crystal  space group  system  functional  result
CsSbF₆ (cesium hexafluoroantimonate)  R-3  -  r²SCAN  E_above_hull 0.0 meV per atom; E_coh 3.86 eV/atom; density ρ 4.24 g/cm3; formation energy per atom including spin-orbit coupling -2.796 eV/atom
La₃ZnSi₂  Pnma  -  r²SCAN  d(log moment)/d(log volume) 1.98; bulk modulus −V(∂P/∂V) 50.1 GPa
half-Heusler TiFeSb  -  121Sb Mössbauer spectrum  r²SCAN  chemical isomer shift of antimony with respect to InSb 2.77 mm/s; nuclear quadrupole coupling constant of antimony 0.00 mm/s
Al₃O₃(PO₄)  R3m  -  GW (G₀W₀@r2SCAN)  theoretical VBM–CBM gap 8.98 eV
Sr₆NiGa  Amm2  -  r²SCAN  volume per atom 43.0 A^3/atom
VRh  P4/mmm  -  r²SCAN  real part of the relative permittivity at 633 nm 2.4; imaginary dielectric function ε2(633 nm) 48
PaSnBr6  C2/m  -  HSE  theoretical VBM–CBM gap 3.10 eV
CoRhAs  P4/nmm  -  r²SCAN  Curie-Weiss temperature θCW 18 K